Calculated properties

Crystal	Space group	System	Method	Remark	Result
3C-SiC	F-43m	interstitial F, charge +1	HSE06 hybrid DFT	from a small supercell, whose images affect the defect strongly; rough, as an atom is too loosely held to be harmonic	on-site spring constant k<sub>min</sub> of fluorine in the most compliant direction 1.6 eV/Å²; on-site IFC of F (intermediate axis) 6.3 eV/Å²; F self-force constant along the stiffest principal axis 45.5 eV/Å²
diamond (carbon)	-	substitutional F impurity, defect charge of +1	DFT (PBEsol)	from a small supercell, whose images affect the defect strongly	on-site spring constant k<sub>min</sub> of fluorine in the most compliant direction 5.7 eV/Å²; on-site IFC of F (intermediate axis) 8.2 eV/Å²; F self-force constant along the stiffest principal axis 8.2 eV/Å²
monoclinic HfO2	P21/c	F on O's site, threefold O site, charge -1	DFT (PBEsol)	sensitive to a small gap between the defect's levels	on-site spring constant k<sub>min</sub> of fluorine in the most compliant direction 3.3 eV/Å²; on-site IFC of F (intermediate axis) 8.4 eV/Å²; F self-force constant along the stiffest principal axis 14.5 eV/Å²
diamond-cubic Ge	Fd-3m	interstitial F, charge -1	HSE06 hybrid DFT	-	isotropic on-site force constant of F 2.7 eV/Å²